Computed values

Task: estimate the the study of doping limits (r2SCAN, against HSE06's band edges) result for orthorhombic CaTiO3 (space group Pnma).
Answer: depth of the n-type pinning level below the bottom of the conduction band -0.97 eV